First-principles data

lithium niobite (LiNbO2), gap: HSE06, wavelength: 800, thickness: 500 by r2SCAN with independent particles and HSE06's gap, at 800 nm → refractive index n at 800 nm (below the direct band gap) 2.913, double refraction at 800 nm (if that is longer than the direct-gap wavelength) 1.110
tetragonal Cu4HfTe4 [I-42m], gap: HSE06, wavelength: 800, thickness: 500 by r2SCAN with independent particles and HSE06's gap, at 800 nm → refractive index n at 800 nm (below the direct band gap) 3.257, double refraction at 800 nm (if that is longer than the direct-gap wavelength) 0.033
Mg2Ge2As3P [C2], gap: own, wavelength: 800, thickness: 500 by r2SCAN with independent particles and r2SCANh's gap, at 800 nm → refractive index n at 800 nm (below the direct band gap) 3.22, double refraction at 800 nm (if that is longer than the direct-gap wavelength) 0.100